{"compound": "InGeMoO6", "space_group": "P42nm", "method": "r2SCAN+U", "⟨V_Bader⟩(In) [Å^3]": 11.1, "⟨V_Bader⟩(Ge) [Å^3]": 6.2, "⟨V_Bader⟩(Mo) [Å^3]": 9.5, "⟨V_Bader⟩(O) [Å^3]": 12.1}
{"compound": "Y2RuGe2", "space_group": "P4/mbm", "method": "r2SCAN", "ΔEf [eV atom⁻¹]": -0.82}
{"compound": "β-VO(PO4)", "method": "HSE06", "computed minimum direct band gap [eV]": 3.36, "computed E_gap with SO coupling [eV]": 3.29}
{"compound": "Cs3Ni2Cl8", "space_group": "C2", "method": "r2SCAN+U+rVV10", "Ni-site Vzz [×10²¹ V/m²]": -3.58, "Ni-site field-gradient asymmetry parameter": 0.38, "absolute value of eQV_zz/h at the nickel nucleus [MHz]": 14.0, "highest zero-field quadrupole resonance frequency of the Ni nuclei [MHz]": 7.18}